Computed values

InBrI2 (P-1, #2); HSE06+D3; volume per atom 45 A^3/atom